Calculated properties

When gaseous Ta(NtBu)(OH) (name: (tert-butylimido)(hydroxo)tantalum) is calculated with G0W0@ωB97X-D3(BJ)//ωB97X-D3(BJ) (remark: not checked against measurements; spin-contaminated), the binding energy of the occupied level numbered 1 from the HOMO, degenerate sets counted once is 6.8 eV, the binding energy of the occupied level numbered 2 from the HOMO, degenerate sets counted once is 9.5 eV, the binding energy of the occupied level numbered 3 from the HOMO, degenerate sets counted once is 12.2 eV, the binding energy of the occupied level numbered 4 from the HOMO, degenerate sets counted once is 12.3 eV, the binding energy of the occupied level numbered 5 from the HOMO, degenerate sets counted once is 12.7 eV and the binding energy of the occupied level numbered 6 from the HOMO, degenerate sets counted once is 13.0 eV.
We ran r2SCAN ΔSCF on r2SCAN+rVV10 geometries on a C atom (in C2H5O; bonded to 3 H and C) of reacted EtOH (split into C2H5O (on Al) and H (on O)) on bare amorphous Al2O3 (coverage 0.90 per nm²) (remark: one small patch, and a learned potential made the glass; other products may be lower) and found that its C 1s binding energy (referenced to the vacuum level of the adsorbate-free surface, calibrated to one measured line) is 289.94 eV.
When polar orthorhombic (Pca21) Hf0.5Zr0.5O2 with Ga on 12.5% of the cation sites and compensating vacancies on 3.12% of the O sites (0% biaxially strained (001) film, disorder represented by a single Hf14Zr14Ga4O62 SQS, concerted polarization flip via Pbcm as the oxygens pass between cations from one side of their plane to the other) is calculated with HSE06 on r2SCAN+rVV10 geometries (remark: not checked against measurements; includes an atom's hop to another site), the polarisation switching barrier is 174.3 meV per formula unit.
We ran rev-vdW-DF2 on an ordered monolayer of the thiol C10H5F17S (R-SH → RS* + H*, R = 1H,1H,2H,2H-perfluorodecyl, H* on a surface anion) on bare hexagonal La2O3(0001) (3.74 molecules per nm², 2 per cell) (remark: not checked against measurements; includes a rearrangement of the surface) and found that its ΔE_rxn per molecule (vs uncoated surface + gas, negative if favourable) is -1.90 eV and its energy change per unit area on reaction of the gas with the uncoated surface (negative if energy is released) is -7.1 eV/nm².
We ran RPBE on r2SCAN geometries on Cd hopping between interstitial positions in Ti2AlN in P6_3/mmc (remark: not checked against measurements) and found that its in-plane migration barrier, (001) plane is 0.33 eV, its upper bound on the barrier to 3D long-range migration, Em is 10.49 eV and its highest saddle-point energy along the Cd diffusion path relative to bulk Cd is 3.38 eV.
We ran r2SCAN+rVV10 on polar orthorhombic (Pca21) HfO2 with Ca on 6.25% of the cation sites and compensating vacancies on 3.12% of the O sites ((111) film at 0% biaxial strain, one quasi-random Hf30Ca2O62 cell, uniform polarization reversal through the tetragonal structure) (remark: the tetragonal structure is distorted) and found that its average anion displacement relative to the cations is 0.495 angstrom and its effective charge of an anion over its travel is -1.95 e.
When an unsupported (111) film with a thickness of 0.71 nm, made of scandium trialuminide in Pm-3m (3-atomic-layer slab, ordered Cl adsorption on the top side at a coverage of 3.5 × 10¹⁴ atoms/cm², conduction along [1-21] at 300 K) is calculated with PBEsol on rescaled r2SCAN geometries (remark: not checked against measurements; for the clean film: very sensitive to the Fermi level), the fraction of the adsorbate-free film's ballistic conductance along the same lattice direction is 1.12.
We ran harmonic transition-state theory on rev-vdW-DF2 on the Langmuir–Hinshelwood step cyclo[C(CH3)(O)CHCCHCH](a) + O(a) → cyclo[C(CH3)(O)CHCCCH](a) + OH(a) over Rh(100) (remark: this method missed its lab check on barriers) and found that its log10 of the forward rate constant in site⁻¹ s⁻¹ at 200 °C and unit coverages is 1.4, its log10 of the forward rate constant in site⁻¹ s⁻¹ at 300 °C and unit coverages is 3.4, its log10 of the forward rate constant in site⁻¹ s⁻¹ at 400 °C and unit coverages is 4.8 and its log10 of the reverse rate constant in s⁻¹ at 300 °C, per site at unit coverages is 4.4.